First-principles data

[MACE-MPA-0 (machine-learned potential)] RbMn2AsSe in I-4m2, no. 119 (remark: not the ground state; without LO-TO splitting): highest-frequency Γ mode without LO–TO splitting = 243 cm⁻¹